DFT results

SrSn [Cmcm], (0 1 0) facet by DFT-PBE => surface energy 0.3 J/m²